Simulation summary

compound	space group	theory	result
AgPdZrMg	F-43m, no. 216	DFT-r2SCAN	average Mg Bader charge 1.56 e; average Zr Bader charge 1.58 e; average Pd Bader charge -1.80 e; average Ag Bader charge -1.34 e
In2Pd8As	Immm, no. 71	DFT-r2SCAN	average Pd Bader charge -0.23 e; average In Bader charge 0.81 e; average As Bader charge 0.22 e
Bi2Ba4O	I4/mmm, no. 139	r2SCAN+rVV10	average Ba Bader charge 1.30 e; average Bi Bader charge -1.86 e; average O Bader charge -1.48 e
Y2CaF8	C2/m, no. 12	DFT-r2SCAN	average Ca Bader charge 1.75 e; average Y Bader charge 2.40 e; average F Bader charge -0.82 e